{"formula": "ordered Hf0.5Zr0.5O2", "sg": "Pc, monoclinic", "case": "defect pair of O-site F and Hf-site Ti, polar orthorhombic phase, Hf and Zr in alternate (001) planes, charge 0, spin 1/2, on the O site with 2 Hf and 1 Zr at a mean 2.11 Å, about C1 symmetry, nucleus: F with 1 Ti at 2.15 Å, 1 Hf at 2.27 Å and 1 Zr at 2.29 Å, part of the defect, 2.15 Å from the atom with the most spin", "xc": "r²SCAN on HSE06 geometries", "remark": "in a test radical the isotropic part was over 25% off the all-electron value", "¹⁹F isotropic hfc constant [MHz]": 9.66, "¹⁹F dipolar hyperfine coupling T (A∥ = A_iso + 2T) [MHz]": 10.2}